DFT results

We ran HSE06 hybrid DFT on Sn on In's site next to a vacancy of P in zinc-blende InP in F-43m (charge +1, spin 1/2, about Cs symmetry, nucleus: P with 3 In at 2.56 to 2.57 Å and 1 Sn at 2.61 Å, 4.91 Å from the atom with the most spin, mean of 2 alike) (remark: this charge is never the stable one; the isotropic part lacks core polarization) and found that its principal ³¹P hyperfine value (smallest in size) is 107 MHz, its principal ³¹P hyperfine value (middle in size) is 108 MHz and its principal ³¹P hyperfine value (largest in size) is 153 MHz.

When one He atom in Si-rich hydrogenated amorphous silicon nitride (a-SiN:H, 13 at.% H, Si52N56H16 supercell) is calculated with transition-state theory on r2SCAN+rVV10 (remark: not checked against measurements; the glass is a bond-switching model; uncertain by an order of magnitude or more; a real film may be far more permeable), the log10 of the permeability in mol/(m s Pa) (dilute gas, 25 °C, median over 5 cells) is -35.9, the log10 of the permeability in mol/(m s Pa) (dilute gas, 200 °C, median over 5 cells) is -27.6 and the log10 of the permeability in mol/(m s Pa) (dilute gas, 400 °C, median over 5 cells) is -23.4.

When a manganese interstitial defect in alpha-aluminium fluoride in R-3c (under the most favourable growth conditions for the dopant, Δμ_Mn = 0 eV relative to the elemental phase) is calculated with r2SCAN with HSE06 band edges (remark: a lower state may be missing; an unsure finite-size correction; the guest may have taken a host atom's site; not checked against measurements), the formation energy with Fermi level at valence band top (charge +4) is -11.21 eV and the formation energy with Fermi level at valence band top (charge +3) is -10.65 eV.

When Si on C's site in HfC in Fm-3m is calculated with r2SCAN meta-GGA, the Bader charge of Si is -1.33 e, the magnetic moment of Si is 0 μB, the relaxation volume is 11.6 Å³ and the shortest Si-Hf distance is 2.47 Å.

We ran r2SCAN+rVV10 on boron nitride (BN) in P6_3/mmc (hexagonal layered structure stretched along [2-1-10], all other stress components relaxed) and found that its transverse strain (perpendicular to the load and to [0001], at 1% tensile strain) is -0.2 %, its transverse strain (perpendicular to the load and to [0001], at 2.5% tensile strain) is -0.5 %, its transverse strain (perpendicular to the load and to [0001], at 5% tensile strain) is -1.0 %, its transverse strain (perpendicular to the load and to [0001], at 7.5% tensile strain) is -1.5 %, its transverse strain (perpendicular to the load and to [0001], at 10% tensile strain) is -1.9 % and its transverse strain (perpendicular to the load and to [0001], at 12.5% tensile strain) is -2.3 %.

When the reaction Ni(iPr-amd)2* → Ni(CH3CH(CH3)NC(CH2)NCH(CH3)CH3)(iPr-amd)* + H* on Ni/Si-terminated NiSi(111) precovered with 3.9 Cl per nm² (1.54 nm² cell, iPr-amd: N,N'-diisopropylacetamidinate) is calculated with harmonic transition-state theory on RPBE//rev-vdW-DF2 (remark: the surface itself rearranges; the layer rearranges into a higher form than its reference, and a lower one may exist; an adsorbed state may be short-lived; the saddle has no imaginary mode on a rigid slab; the search may have missed a lower arrangement of the layer; may be too fast, as any rise to the separated fragments isn't counted; the reactant is unbound in this method, so this means little), the log10 of the forward rate constant in s⁻¹ (200 °C) is -4.5, the log10 of the forward rate constant in s⁻¹ (300 °C) is -1.6 and the log10 of the forward rate constant in s⁻¹ (400 °C) is 0.5.

We ran ωB97M-V/SMD//B3LYP-D4 on hydrolysis of the Si–O bond in the SiO2 cluster model Si(OH)2F-OSiH3 by H2O in aqueous solution (without additional explicit water molecules, etchant 1 mol L⁻¹, associative route other than the lowest path found) (remark: this method missed its lab check) and found that its Gibbs energy barrier at 25 °C (largest rise from the reactants or any minimum reached first) is 127.5 kJ/mol.

We ran HSE06 on r2SCAN geometries on an O atom (bonded to 2 Ga and 1 Zn; 2.85 Å from the defect) at an O vacancy (charge +2; the missing O was bonded to 3 Ga; nearest metals Ga at 2.1 Å, Ga at 2.6 Å, Ga at 2.7 Å, Ga at 2.9 Å and Ga at 3.8 Å) in non-crystalline Ga-Zn oxide of metal composition Ga:Zn = 5:1 (remark: such values missed their lab check; a learned potential made the glass; includes a lasting rearrangement of the glass) and found that its quadrupole coupling C_Q of ¹⁷O is -6.12 MHz.